DFT results

| formula | symmetry | system | theory | remark | result |
|---|---|---|---|---|---|
| Ti$_{3}$In$_{3}$Al$_{2}$ intermetallic | P$\bar{6}$2m, no. 189 | (10$\bar{1}$0) surface plane, film 6.4 angstroms in thickness | DFT (PBEsol) | - | surface energy σ 1.51 J/m2 |
| CaCl$_{2}$I$_{2}$Rb$_{2}$ | I4/mmm, no. 139 | - | DFT (PBEsol) | without LO-TO splitting | highest Γ-point phonon frequency 278 cm⁻¹ |